Calculated properties

Ca1 O2 S2 Sr3 (Cmmm) by AM05 (remark: doubtful: the cell and its end members may not have kept one structure) -> ΔE_mix vs. Cmmm Sr₃CaO₄ and Cmmm Sr₃CaS₄ 256.7 meV per atom